crystal, symmetry, case, functional, remark, result
ordered FeTe0.5Se0.5S, "Pm, monoclinic", 12 GPa, HSE12s, doubtful, calculated electronic band gap 0.3 eV
MgZn5SiO8, "Immm, orthorhombic", lattice parameters set to Zn5CdSiO8 values, DFT (PBEsol), -, median of the energy distribution of optical transitions 8.142 eV
W3Se4, "R-3, rhombohedral", -, MACE-MPA-0 (machine-learned potential), -, second-order elastic constant C44 23.66 GPa; Poisson's ratio ν_H in the Hill approximation 0.254; polycrystalline longitudinal sound velocity 2.318 km s⁻¹; polycrystalline transverse sound velocity 1.331 km s⁻¹; elastic Debye temperature θ_D 156.5 K
MnFe8Pd2Ni, Pmm2, -, DFT (PBEsol), doubtful, mass per unit volume 9.219 g cm⁻³; mean NN distance 2.487 Å; lattice parameter along the a axis 3.560 Å; cell length b 3.625 Å; c-axis lattice parameter 10.79 Å; average of the 12 shortest interatomic distances from the Pd site 2.572 Å